{"formula": "vitreous GeSe2", "case": "one NH3 molecule", "xc": "r2SCAN on r2SCAN+rVV10 geometries", "remark": "not checked against measurements; a learned potential made the glass; in some cells a lower path may be missing, or counted from a lower form of the glass, or the top is approximate, as no saddle converged, or one of the path's saddles is unconfirmed, so the barrier may be too low", "activation energy for diffusion, from the most stable site to the top of the easiest path through the glass (median of 5 cells) [eV]": 0.98}
{"formula": "a-SiCN:H with 21 at.% H (modeled as Si46N32C26H28)", "case": "one HCl molecule, at one cell's bottleneck, in a ring of 10 Si, 6 C and 4 N atoms, centred 1.77 Å from the nearest atom of the undisturbed glass, closest contact H to H 1.42 Å", "xc": "r2SCAN on r2SCAN+rVV10 geometries", "remark": "not checked against measurements; the glass is a bond-switching model; for the intact gas, which may also react with the glass; counted from a lower form of the glass", "energy barrier for diffusion along the easiest path through the glass (highest point minus lowest-energy site) [eV]": 1.48}